Q: What does HSEsol give for lanthanum stannate pyrochlore (-3% uniaxial strain along [110])?
A: The calculated energy gap is 4.43 eV.
Measurements on unstrained La2Sn2O7 (pyrochlore, Fd-3m) find a band gap of 4.5 eV.

Task: estimate the TASK result for Co₆TiSi₄ [#187] (at 2 GPa).
Answer: calculated energy gap 0.00 eV